Computed values

r2SCAN+rVV10 run on Ba₂As [I4/mmm], (001) slab, terminated by half a layer of Ba, with As beneath finished: work function φ = 2.6 eV
DFT (r2SCAN) run on Zr₃Al₂O [P4₁32], (111) slab, Zr₃O₃-terminated, with 3 Zr beneath finished: work function φ = 3.3 eV
DFT (r2SCAN) run on TiNiCuIn [F4̄3m], (111) slab, In-terminated, with Ni beneath finished: work function φ = 4.1 eV
DFT (r2SCAN) run on Cu [R-3m], (01-12) surface, ending in Cu over Cu finished: work function φ = 4.6 eV [lab value: Cu (Fm-3m): work function 4.7 eV (approximate value, photoelectric)]
DFT (r2SCAN) run on MnFe₄B₂P [I4/mcm], (001) slab, terminated by half a layer of P, with 2 Fe beneath finished: work function φ = 4.9 eV
DFT (r2SCAN) run on tetragonal SrRuO₃ [I4/mcm], (101) slab, O-terminated, with Ru beneath finished: work function φ = 5.2 eV [lab value: SrRuO3 (Pnma): work function 5.3 eV]
DFT (r2SCAN) run on SrPd2GaAl [P4/nmm], (001) surface, ending in half a plane of Sr over Al finished: work function φ = 2.5 eV
DFT (r2SCAN) run on SnTaS₂ [P6₃/mmc], (101̄0) slab, Ta-terminated, with Sn₂S₄ beneath finished: work function φ = 4.2 eV
r2SCAN+rVV10 run on MgNi₂Bi₄ [Cmcm], (023) slab, Bi-terminated, with Bi, MgBi, Ni and NiBi beneath finished: work function φ = 3.9 eV
DFT (r2SCAN) run on Ta5Al3C [P63/mcm], (10-11) surface, ending in TaAl over TaAl and TaAl finished: work function φ = 4.0 eV
r2SCAN+rVV10 run on CuMnTe4 [P2/m], (001) surface, ending in half a plane of Te over Cu finished: work function φ = 5.0 eV
DFT (r2SCAN) run on Ti₄TaC₅ [I4/m], (100) slab, TiC-terminated, with TiC and TaC beneath finished: work function φ = 4.0 eV